Calculated properties

GGA-PBEsol predicts that Pt5Ag3 [Amm2, No. 38] ((001)-plane biaxial strain: +1%, cell clamped out of plane) has a density of states within about 0.2 eV of the Fermi level of 0.819 states/eV per atom, an energy relative to the unstrained cell of 4.670 meV/atom and a mean in-plane stress, positive in tension of 4.624 GPa. DFT-LDA gives HfNb2MoAs4 [Pmm2, No. 25] (remark: doubtful: the average over energy may be far from the value at the Fermi level itself, and can even change the other way) a density of states within about 0.2 eV of the Fermi level of 0.317 states/eV per atom. DFT-LDA predicts that Pt7Sn [Fm-3m] has a density of states within about 0.2 eV of the Fermi level of 1.135 states/eV per atom, a shear modulus (Hill average) of 60.11 GPa, a Young's modulus (Hill average) of 168.0 GPa, an elastic constant C11 of 331.4 GPa, an elastic constant C12 of 245.1 GPa and an elastic constant C44 of 75.04 GPa. r²SCAN gives Ru2Pt2PdMn2Ni [C2/m, No. 12] (remark: doubtful) a density of states within about 0.2 eV of the Fermi level of 1.010 states/eV per atom, a spin polarisation near the Fermi level of 35.33 %, a shear modulus (Hill average) of 105.1 GPa, a Young's modulus (Hill average) of 268.8 GPa, a largest spin moment on one atom of 3.741 μB and a Poisson's ratio (Hill average) of 0.279.